First-principles data

crystal, symmetry, system, method, result
CuPr2O4, I4/mmm, +1.2% shear deformation between [100] and [001], PET-OMat-S (machine-learned potential), strain energy E_s 0.221 meV per atom; shearing stress 0.409 GPa
Al2LuLaO6, Imm2, "biaxial ε_∥ = -1%, (100) plane", GGA-PBEsol, strain energy E_s 3.142 meV per atom; average in-plane stress (σ_xx + σ_yy)/2 (tensile > 0) -4.568 GPa
B1 NaH, -, under uniaxial strain of -1.2% in the [001] direction, PET-OMat-S (machine-learned potential), strain energy E_s 0.247 meV per atom; stress along the uniaxial loading direction (positive for tension) -0.486 GPa
CuPt-ordered In2PAs, -, "biaxial ε_∥ = -1.5%, (0001) plane", PW91, strain energy E_s 4.765 meV per atom; average in-plane stress (σ_xx + σ_yy)/2 (tensile > 0) -1.837 GPa
In2AlGaO6, R3, -1% biaxial strain in the (0001) plane, SevenNet-0 (machine-learned potential), strain energy E_s 2.543 meV per atom; average in-plane stress (σ_xx + σ_yy)/2 (tensile > 0) -3.706 GPa
t-Se, -, "biaxial ε_∥ = -1.6%, (0001) plane", optB88-vdW, strain energy E_s 1.399 meV per atom; average in-plane stress (σ_xx + σ_yy)/2 (tensile > 0) -0.489 GPa
HfSSe, P3m1, "+3% biaxial strain in the (0001) plane, other dimensions held", PBE+D3(BJ), strain energy E_s 17.46 meV per atom; average in-plane stress (σ_xx + σ_yy)/2 (tensile > 0) 4.203 GPa
AuTe2I, Pmma, "(010) plane strained biaxially by +3%, remaining dimensions unchanged", PBE+D3(BJ), strain energy E_s 12.68 meV per atom; average in-plane stress (σ_xx + σ_yy)/2 (tensile > 0) 2.040 GPa
cubic TiSrO3, -, "biaxial ε_∥ = +2.4%, (001) plane", SevenNet-l3i5 (machine-learned potential), strain energy E_s 13.91 meV per atom; average in-plane stress (σ_xx + σ_yy)/2 (tensile > 0) 7.291 GPa
Cu3Mn2, I4/mmm, under uniaxial strain of +0.5% in the [100] direction, MACE-MPA-0 (machine-learned potential), strain energy E_s 0.005 meV per atom; stress along the uniaxial loading direction (positive for tension) 0.020 GPa
Pd2Si, P-62m, -1.2% uniaxial strain along [1-100], PET-MAD-S 1.6 (machine-learned potential), strain energy E_s 0.618 meV per atom; stress along the uniaxial loading direction (positive for tension) -1.142 GPa
NiSi2, Fm-3m, +3.6% shear deformation between [001] and [110], GFN1-xTB (tight binding), strain energy E_s 1.380 meV per atom; shearing stress 0.649 GPa